r2SCAN meta-GGA gives the (100) surface of Au3SnSb2 [I4/mmm] (6.0 Å film) a DOS near E_F (about ±0.2 eV) of 0.532 states/eV per atom.
optB88-vdW gives the Ti_Ge^{×} defect (next to 5 Ge, 2 Mo and 3 Ti) in TiMo2Ge6 [C222, orthorhombic] (36-atom simulation cell) a DOS near E_F (about ±0.4 eV) of 0.418 states/eV per atom.
MS-B86bl predicts that the (001) surface of Ba3SnCl2 [Immm] (13.7 Å film) has an electron affinity of 1.05 eV.
DFT-LDA predicts that the V_I^{×} defect in TlMnAsI6 [P312, trigonal] (27-atom simulation cell) has a net spin magnetic moment per cell of 16 μB and a largest local magnetic moment (spin contribution) of 4.534 μB.